Computed values

Crystal, Method, Remark, Hole barrier from the film into the substrate [eV], Electron barrier from the substrate into the film [eV]
"cubic CaO(100)/cubic YN(100) heterojunction, coincidence cell 2", r2SCAN+rVV10 with HSE06 band edges, -, -1.88, 2.36
P-3m1 BaMg2Sb2(10-11) on P-3m1 BaMg2Bi2(10-11), r2SCAN+rVV10 with HSE06 band edges, -, -0.681, -0.0855
α-CaF₂(110)/SiC(110) (F4̄3m) heterojunction, r2SCAN+rVV10 with HSE06 band edges, -, -5.23, 2.04
triclinic HfZrO₄(101) [baddeleyite (-101)]/tetragonal K₂PdCl₄(201) heterojunction, r2SCAN+rVV10 with HSE06 band edges, -, 0.350, 2.67
orthorhombic CaSO₄(100)/t-ZrO₂(101) heterojunction, r2SCAN+rVV10 with HSE06 band edges, -, -0.395, 2.13
P-3m1 Mg3Sb2(10-11) on Pnma PbBr2(001), r2SCAN+rVV10 with HSE06 band edges, -, 3.13, 0.138
orthorhombic TlAgTe(001)/orthorhombic ScAlO₃(110) heterojunction, r2SCAN+rVV10 with HSE06 band edges, -, 3.14, -2.52
P63mc BeO(10-10) on Immm CsO(011), r2SCAN+rVV10 with HSE06 band edges, -, -5.50, 0.867
I-42d AgGaS2(101) on F-43m ZnSe(110), r2SCAN+rVV10 with HSE06 band edges, -, -0.205, -0.275
rhombohedral Ga₃PO₇(112̄0)/4H SiC(101̄0) heterojunction, r2SCAN+rVV10 with HSE06 band edges, -, -3.27, -0.944
tetragonal ZnSiAs₂(110)/orthorhombic BaSiN₂(010) heterojunction, r2SCAN+rVV10 with HSE06 band edges, -, -0.0942, -2.54
TiO₂(100) (P4₂/mnm)/cubic CsPbBr₃(100) heterojunction, r2SCAN+rVV10 with HSE06 band edges, -, -2.73, -0.381
Fm-3m LiBr(100) on Pm-3m CsPbCl3(100), r2SCAN+rVV10 with HSE06 band edges, -, -1.69, 2.89
cubic BeS(110)/cubic LiCl(100) heterojunction, r2SCAN+rVV10 with HSE06 band edges, -, 1.34, -2.47
rhombohedral Bi₂Te₂Se(0001)/rhombohedral Bi₂Te₃(0001) heterojunction, r2SCAN+rVV10 with HSE06 band edges, -, -0.0246, 0.0102
Pm-3m KMgF3(100) on P63/mmc K3P(0001), r2SCAN+rVV10 with HSE06 band edges, -, -6.53, 2.40
cubic ZnSe(110)/tetragonal AgAlS₂(101) heterojunction, r2SCAN+rVV10 with HSE06 band edges, -, 0.396, -0.455
R-3m NaInS2(10-14) on P63/mmc WS2(0001), r2SCAN+rVV10 with HSE06 band edges, -, -0.524, 0.777
cubic KMgF₃(110)/cubic SiGe(110) heterojunction, r2SCAN+rVV10 with HSE06 band edges, -, -7.40, 1.39
"cubic BAs(110)/cubic Si(110) heterojunction, coincidence cell 2", r2SCAN+rVV10 with HSE06 band edges, -, 0.636, 1.27
tetragonal SrWO₄(001)/orthorhombic Bi₂TeO₆(010) heterojunction, r2SCAN+rVV10 with HSE06 band edges, -, -1.15, 1.83
Fm-3m NdN(100) on P2/c ScTaO4(110), r2SCAN+rVV10 with HSE06 band edges, 4f levels left out, 3.62, -1.68
tetragonal BiOI(001)/tetragonal HgI₂(001) heterojunction, r2SCAN+rVV10 with HSE06 band edges, -, -0.569, -0.327
"hexagonal BN(0001)/cubic Si(111) heterojunction, coincidence cell 2", r2SCAN+rVV10 with HSE06 band edges, -, -1.91, 2.49